Computed values

SrGaAsO in Cmcm, (010) surface; r2SCAN+rVV10 (remark: the crystal distorts in a learned potential); VBM depth below vacuum (semi-local functional): 4.84 eV; CBM depth below vacuum (semi-local functional): 4.21 eV
Zr$_3$TiO$_8$ in I$\bar{4}$2m, Sc replacing Zr; the study of a defect (r2SCAN, along one configuration coordinate); Huang-Rhys factor of the defect: 35.4; width of the acceptor-related luminescence band at room temperature: 0.784 eV